{"compound": "GaAl3P4", "space_group": "P-43m", "system": "substitutional Na impurity at the Ga site (NaGa), an ordered alloy", "method": "DD-RSH-CAM", "distance between Na and its nearest neighbor P in the +1 charge state [angstrom]": 2.69, "Na displacement from the ideal lattice site, charge state +1 [angstrom]": 0.11, "distance between Na and its nearest neighbor P in the 0 charge state [angstrom]": 2.61, "Na displacement from the ideal lattice site, charge state 0 [angstrom]": 0.22, "distance between Na and its nearest neighbor P in the -1 charge state [angstrom]": 2.60, "Na displacement from the ideal lattice site, charge state -1 [angstrom]": 0.21}